Simulation summary

We ran DFT (r2SCAN) on an In atom (bonded to 6 O; 3.91 Å from the defect) at an O vacancy (charge 0; the missing O was bonded to 1 In, 1 Ga and 2 Zn; nearest metals Ga at 1.5 Å, In at 1.9 Å, Zn at 2.4 Å, Zn at 2.5 Å and Zn at 3.6 Å) in a-InGaZnO4 at a low density of 5.24 g/cm³ (remark: not checked against measurements; a learned potential made the glass; with the core hole its sign may differ) and found that its initial-state In 1s core-level shift (CLS) from the mean In binding energy in the defect-free film is 0.18 eV and its defect-induced initial-state shift in the In 1s binding energy of the same atom is 0.01 eV. We ran hybrid DFT (HSE06) on H_i in the Ru(0001)-electrode/amorphous SiO2/Ru(0001)-electrode stack with 1.1 nm⁻² of excess O (1.1 Å from the electrode's outer plane at interface 1, 10.5×10¹³ per cm²) (remark: one site in one model; run without spin) and found that its number of electrons the electrode gains from the defect, from Bader analysis is -0.27 and its Q_Bader(H) is -0.27 e. When breakup of surface-bound H2 into 2 adsorbed H on Mo3Si(110) terminated by Si is calculated with r2SCAN+rVV10//rev-vdW-DF2 (remark: not checked against measurements), the reaction energy at infinite separation of the adsorbed species is 0.16 eV. We ran r2SCAN+rVV10 on the reaction Si-O + HCl → Si-Cl + H-O of one molecule with one Si-O bond in amorphous silicon oxycarbide with 9% C and no H (modelled as Si42C10O64) (at one 1.63 Å bond picked as typical, with the attacked Si bonded to 4 O, and the leaving O to 2 Si at an angle of 134° to the bond, with the molecule beside it, before it reacts) (remark: the glass is a bond-switching model) and found that its Bader atomic charge Q of the attacked silicon centre is 3.26 e, its Bader charge of the leaving oxygen is -1.64 e, its Bader charge on the Cl atom of the molecule is -0.45 e and its Bader charge on the transferred H atom is 0.43 e. When an O atom (bonded to 1 In, 1 Ga and 2 Zn at 1.84 to 2.21 Å) in amorphous indium gallium zinc oxide with an atomic ratio of In:Ga:Zn = 5:1:6 (defect-free, quenched sample 2) is calculated with LAK on r2SCAN geometries (remark: such values missed their lab check; a learned potential made the glass), the C_Q(¹⁷O) is -2.71 MHz. When the removal of one surface atom as Cu(g) on H-covered Cu(111) at a coverage of 4.6 H atoms/nm², starting from the clean surface (0.66 nm² cell) is calculated with rev-vdW-DF2//r2SCAN+rVV10 (remark: not checked against measurements; an upper bound), the energy cost of removal at the easiest site found, with any ligands abstracted from the surface is 4.29 eV. We ran transition-state theory on optB88-vdW//r2SCAN+rVV10 on H2O adsorbed on a full inhibitor layer of 3-hexyne (bound by hexyne → C6H9* + ½ H2; 3.2 per nm²) on clean (0001) facet of Ru (1.57 nm² cell, gas at 10 Pa) (remark: r2SCAN+rVV10 missed its lab check on layers' densities and losses) and found that its base-10 logarithm of the equilibrium fractional coverage of the intact adsorbate at 250 °C, without reactions is -10.7. When polar o-Hf0.5Zr0.5O2 with 6.25% of the cations replaced by Ca and 3.12% of the O sites left vacant as compensation ((001) film at 0% biaxial strain, one quasi-random Hf15Zr15Ca2O62 cell, single domain, axis 1 the long one and 3 along the polarization as counted from fluorite) is calculated with r2SCAN+rVV10, the electronic (clamped-ion) part of the piezoelectric coefficient e33 is 0.55 C/m2, the e33 (internal-strain contribution) is -1.75 C/m2 and the C33 at fixed internal atomic coordinates is 420 GPa. When the gas-phase electron–Rh(O)H2 collision process yielding the Rh(O)H⁺ fragment ion, a neutral H atom and 2 free electrons is calculated with B2GP-PLYP-D3(BJ)//ωB97X-D3(BJ) (remark: not checked against measurements), the 0 K thermochemical threshold energy is 11.59 eV. We ran RPBE on rescaled r2SCAN geometries on an unsupported Ø 0.78 nm nanowire with [001] axial orientation, made of TiAl (space group P4/mmm) (indices of the four-atom cell, 12 atoms per repeat, as Al6Ti6, 300 K, current along the wire) (remark: not checked against measurements; very sensitive to the Fermi level) and found that its ballistic Landauer conductance at μ − EF = -0.2 eV is 4.85 G₀, its ballistic Landauer conductance at μ − EF = -0.1 eV is 3.46 G₀, its ballistic Landauer conductance at μ − EF = +0.1 eV is 3.44 G₀ and its ballistic Landauer conductance at μ − EF = +0.2 eV is 5.53 G₀. We ran DFT (r2SCAN) on an Ag-on-Ni substitution in NiSi (space group Pnma) (remark: not checked against measurements) and found that its E_f − E_f,min for Ag sites, Ni-rich limit bounded by zero native defect formation energy is 2.10 eV, its E_f − E_f,min for Ag sites, Si-rich limit bounded by zero native defect formation energy is 0.00 eV and its formation energy above that of the most favorable Ag site, for chemical potentials at the middle of their allowed range is 0.00 eV. When La-doped rutile TiO2 with 2 La replacing Ti and 1 O vacancy per 8 formula units (lowest arrangement found, (110) film at 0% biaxial strain, space group P1) is calculated with r2SCAN+rVV10 (remark: not checked against measurements; the rutile cell is partly reconstructed; for one orientation of the dopants), the average bond length at the Ti sites is 1.895 Å, the shortest Ti bond length is 1.730 Å, the Ti effective coordination number is 4.8, the largest titanium shift from the ideal position is 0.75 Å, the average bond length at the La sites is 2.414 Å and the shortest La bond length is 2.313 Å. When a complex of a C-on-Si substitution and a C-on-Si substitution in β-Si3N4 (charge +1, Cs symmetry, local vibrational mode: the 2nd highest of 5) is calculated with RPBE at r2SCAN's lattice, the harmonic frequency is 1204 cm⁻¹. When the hcp Ru(0001) / fcc Ir(111) junction (the lowest in energy of 3 small samples, listed from the bottom up, strained by up to 0.3%, close-packed rows parallel, with about 25% of the atoms exchanged at random between the two interfacial planes) is calculated with RPBE (remark: the same calculation in r2SCAN missed its lab check; the mixing is imposed, and needn't be stable), the work of adhesion between Ru (bottom) and Ir (top), including the demixing energy is 4.73 J/m². We ran DFT (r2SCAN) on the Σ53 (6-41)[11-2] symmetric tilt grain boundary in CsCl-type RuAl and found that its radius of the largest sphere that contains no nucleus is 2.25 Å. When substitutional Ti at a lattice site 2.2 Å below the stepped Ir(211) surface is calculated with rev-vdW-DF2, the vertical offset of Ti above the highest atoms of the clean substrate is -2.18 Å, the off-center displacement of Ti is 0.07 Å, the shortest Ti–Ir distance is 2.55 Å, the Bader net atomic charge Q(Ti) is 1.45 e and the maximum atomic displacement d_max in the host is 0.03 Å.